Calculated properties

According to r2SCAN meta-GGA, Ti2HgC (P63/mmc, hexagonal) has a ΔH_f of -0.68 eV/atom.